Calculated properties

The substitutional Ag-F pair (both on Cu sites) in copper (Cu) (space group Fm-3m) (108-site supercell, 2.82 Å apart, on lattice sites 2.53 Å apart, sharing no host neighbours) was studied in PBEsol on rescaled r²SCAN geometries (remark: the same calculation in r2SCAN missed its lab check on indium's pairs in Cu and Ag), where its pair binding energy (positive when binding is favorable) equals 0.150 eV.
The pair formed by an off-center S_Al substitutional defect and an interstitial N atom in aluminium (Al) (space group Fm-3m) (supercell of 108 sites, d(N–S) = 4.54 Å, no host neighbors in common, CN(N–Al) = 4, CN(S–Al) = 3) was studied in PBEsol on rescaled r²SCAN geometries (remark: not checked against measurements; takes r2SCAN's k-mesh correction, which is too large for this functional; may include binding to the vacancy beside S; may not be converged with the k-mesh), where its pair binding energy (positive when binding is favorable) equals 0.104 eV.
one V atom on a perfect, vacancy-free 1H-MoS2 ML sheet (freestanding) was studied in HSE06+rVV10 on r²SCAN+rVV10 geometries (remark: the same calculation in r2SCAN+rVV10 missed its lab check), where its −ΔE_ads at the most stable site, relative to the free atom equals 2.01 eV and its transition-state energy for penetration relative to the free atom equals 0.47 eV.
Sn (single atom) / free-standing 1L h-BN with one V_N was studied in HSE06+rVV10 on r²SCAN+rVV10 geometries (remark: the same calculation in r2SCAN+rVV10 missed its lab check), where its −ΔE_ads at the most stable site, relative to the free atom equals 2.89 eV, its transition-state energy for penetration relative to the free atom equals 2.47 eV, its energy of the most strongly bound site measured from the adatom state on the pristine sheet equals -2.36 eV and its saddle-point energy for permeation through the sheet, relative to an adatom on the pristine sheet equals 3.01 eV.
single Au atom on freestanding single-vacancy (SV) graphene, one C atom removed was studied in HSE06+rVV10 on r²SCAN+rVV10 geometries (remark: the same calculation in r2SCAN+rVV10 missed its lab check), where its −ΔE_ads at the most stable site, relative to the free atom equals 2.51 eV, its transition-state energy for penetration relative to the free atom equals 0.01 eV, its energy of the most strongly bound site measured from the adatom state on the pristine sheet equals -2.20 eV and its saddle-point energy for permeation through the sheet, relative to an adatom on the pristine sheet equals 0.32 eV.
one Sb atom on a free-standing octahedral (1T) TiS2 monolayer missing one S atom from its upper face was studied in rev-vdW-DF2 on r²SCAN+rVV10 geometries (remark: the same calculation in r2SCAN+rVV10 missed its lab check), where its −ΔE_ads at the most stable site, relative to the free atom equals 2.50 eV, its transition-state energy for penetration relative to the free atom equals 0.36 eV, its energy of the most strongly bound site measured from the adatom state on the pristine sheet equals -0.61 eV and its saddle-point energy for permeation through the sheet, relative to an adatom on the pristine sheet equals 2.25 eV.
Within RPBE on rescaled r²SCAN geometries, the H-O interstitial pair in copper dialuminide (CuAl2) (space group I4/mcm) (theta-phase structure, 96 sites per supercell, 1.04 Å from each other, 2 bridging host atoms, aluminum coordination 3-fold at H and 3-fold at O) (remark: not checked against measurements) is found to have a pair binding energy (positive when binding is favorable) of -1.464 eV.
a single Ag adatom on freestanding graphene with a six-atom vacancy where one complete ring is removed was studied in r²SCAN+rVV10 (remark: this method missed its lab check), where its −ΔE_ads at the most stable site, relative to the free atom equals 4.47 eV, its adsorption energy at the most stable site relative to bulk Ag, negative if more stable than the bulk equals -1.31 eV and its energy of the most strongly bound site measured from the adatom state on the pristine sheet equals -4.19 eV.
one Li atom on a free-standing trigonal-prismatic (1H) MoSe2 monolayer with two adjacent Se top-bottom pairs missing was studied in RPBE on r²SCAN+rVV10 geometries (remark: the same calculation in r2SCAN+rVV10 missed its lab check), where its −ΔE_ads at the most stable site, relative to the free atom equals 2.66 eV, its transition-state energy for penetration relative to the free atom equals -1.33 eV, its energy of the most strongly bound site measured from the adatom state on the pristine sheet equals -1.58 eV and its saddle-point energy for permeation through the sheet, relative to an adatom on the pristine sheet equals -0.25 eV.
Within HSE06+rVV10 on r²SCAN+rVV10 geometries, single Zn atom on freestanding 1H-phase WSe2 monolayer with two Se vacancies on opposite faces at nearest sites (remark: the same calculation in r2SCAN+rVV10 missed its lab check) is found to have a −ΔE_ads at the most stable site, relative to the free atom of 0.36 eV, a transition-state energy for penetration relative to the free atom of 1.52 eV, an energy of the most strongly bound site measured from the adatom state on the pristine sheet of -0.15 eV and a saddle-point energy for permeation through the sheet, relative to an adatom on the pristine sheet of 1.73 eV.
Interstitial O paired with Ti substituting for Mo in molybdenum (Mo) (space group Im-3m) (cell with 108 lattice sites, defect–defect distance 1.94 Å, 2 bridging host atoms, O 3-fold coordinated to Mo) was studied in RPBE on rescaled r²SCAN geometries (remark: not checked against measurements), where its pair binding energy (positive when binding is favorable) equals 0.611 eV.
Within RPBE on r²SCAN+rVV10 geometries, Pt single atom on suspended monolayer h-BN containing a four-atom vacancy cluster (B + 3 nearest neighbours) (remark: the same calculation in r2SCAN+rVV10 missed its lab check) is found to have a −ΔE_ads at the most stable site, relative to the free atom of 4.90 eV and an energy of the most strongly bound site measured from the adatom state on the pristine sheet of -3.87 eV.